Computed values

SiC in P63mc, Ga on Si's site at the threading edge (a-type) dislocation, 4H polytype, Burgers vector 1/3⟨11-20⟩, line along [0001], glide plane (1-100), lowest core structure found, one defect per 10.1 Å of line
functional: HSE06 on r2SCAN geometries
remark: the same calculation in r2SCAN missed its lab check in Si; may not be converged with the cell's size; a better reconstructed core would probably bind less
segregation energy to the dislocation for charge state -1, sign chosen so that positive means attraction: 1.52 eV
segregation energy to the dislocation for charge state 0, sign chosen so that positive means attraction: 2.71 eV

Si in Fd-3m, Tl on Si's site at the perfect screw dislocation, Burgers vector 1/2⟨110⟩, line along ⟨110⟩, core structure: glide set, reconstructed with a double period, one defect per 15.4 Å of line
functional: HSE06 on r2SCAN geometries
remark: the same calculation in r2SCAN missed its lab check
segregation energy to the dislocation for charge state -1, sign chosen so that positive means attraction: 0.56 eV
segregation energy to the dislocation for charge state 0, sign chosen so that positive means attraction: 0.89 eV

cubic indium monophosphide (InP) in F-43m, In vacancy at the In-core Lomer dislocation, Burgers vector 1/2⟨110⟩, line along ⟨110⟩, glide plane (001), core structure: 5/7 ring, one defect per 16.7 Å of line
functional: HSE06 on r2SCAN geometries
remark: the same calculation in r2SCAN missed its lab check in Si; may be much too strong, as the cell's other dislocations add to the shear; includes the potential of a charged line, which depends on the cell; the crystal between the cell's cores is strongly sheared; a neighbour fills the vacancy at the core or in the bulk
segregation energy to the dislocation for charge state +1, sign chosen so that positive means attraction: 2.38 eV